Within r2SCAN+rVV10, ordered Hf0.5Zr0.5Cl4 [No. 9] is found to have a total magnetic moment per atom of 0.00 μB/atom.

Sr4AgHgSnSb [No. 123] was studied in DFT-r2SCAN, where its total magnetic moment per atom equals 0.00 μB/atom.

MgPt2Be2 [No. 136] was studied in DFT-PBEsol, where its total magnetic moment per atom equals 0.00 μB/atom.

Sc3Zr2Mo4C9 [No. 166] was studied in DFT-r2SCAN, where its total magnetic moment per atom equals 0.00 μB/atom.

Zr2Nb5Pb [No. 123] was studied in DFT-r2SCAN, where its total magnetic moment per atom equals 0.00 μB/atom.

Li5Si3B12 [No. 119] was studied in DFT-r2SCAN, where its total magnetic moment per atom equals 0.00 μB/atom.

Within r2SCAN+U, Pt3TiO8 [No. 2] is found to have a total magnetic moment per atom of 0.00 μB/atom.

Within r2SCAN+rVV10, Sn4W7S14Cl8 [No. 143] is found to have a total magnetic moment per atom of 0.00 μB/atom.

Within r2SCAN+U, infinite-layer LaNiO2 is found to have a total magnetic moment per atom of 0.00 μB/atom.

Within DFT-r2SCAN, Ta4WSi3 [No. 140] is found to have a total magnetic moment per atom of 0.00 μB/atom.

V4Be2C5 [No. 166] was studied in DFT-r2SCAN (remark: the magnetic order is undecided), where its total magnetic moment per atom equals 0.00 μB/atom.

CuAl5O8 [No. 216] was studied in DFT-r2SCAN, where its total magnetic moment per atom equals 0.00 μB/atom.

Within r2SCAN+U+rVV10, WOF4 [No. 87] is found to have a total magnetic moment per atom of 0.00 μB/atom.

Within r2SCAN+rVV10, stibiotantalite (TaSbO4) is found to have a total magnetic moment per atom of 0.00 μB/atom.

NaBa2InTe3 [No. 160] was studied in DFT-r2SCAN, where its total magnetic moment per atom equals 0.00 μB/atom.

Within r2SCAN+rVV10, CsAu [No. 225] is found to have a total magnetic moment per atom of 0.00 μB/atom.